| compound | space group | system | functional | remark | result |
|---|---|---|---|---|---|
| LiNd2O3H (010) | Immm | t_film = 5.5 Å | hybrid DFT (HSE06) | - | net magnetization 0.86 μB per atom |
| HfPd14Ag | P4/mmm | neutral Pd vacancy (site 3 of 5), 32-atom cell | DFT (LDA) | - | D(E) averaged from about 0.4 eV below to about 0.4 eV above EF 1.187 states/eV per atom |
| Ti3Nb2Al2C3 | R-3m | neutral missing Nb atom (V_{Nb}), 40-atom cell, μi = μi(pure element) | hybrid DFT (HSE06) | doubtful: it includes the strain energy of another functional's geometry | defect formation energy 5.05 eV |
| Ni2GeO4 | I4_1/amd | Bi substitutional on Ge (Bi_{Ge}), 1/4 substitution | r²SCANh | doubtful: the moment doesn't fit the electron count, so bands are partly filled on this k-mesh | calculated widest gap in the density of states around EF 1.109 eV; calculated energy separation between the highest filled and lowest empty states 0.000 eV; net spin magnetic moment per cell 15.5 Bohr magnetons; maximum local spin moment 1.694 Bohr magnetons |
| FePtCu2 | P4mm | neutral Cu vacancy (next to 8 Cu and 4 Pt), 32-atom cell, from the pure elements | DFT (PBEsol) | - | defect formation energy 1.31 eV |
| Ag7Al3 | Pmm2 | - | DFT (LDA) | doubtful | D(E) averaged from about 0.2 eV below to about 0.2 eV above EF 0.279 states/eV per atom |
| TiPdSi | P-62m | (10-10) surface, 9.2 Å film | DFT (r2SCAN) | - | nearest-neighbor distance averaged over all atoms 2.485 Å; distance between the top and bottom atomic planes of the slab 8.010 Å; separation of the closest pair of atoms 2.358 Å |
| Mn4PdPtNi6 | C2/m | - | DFT (r2SCAN) | - | net magnetization 1.60 μB per atom |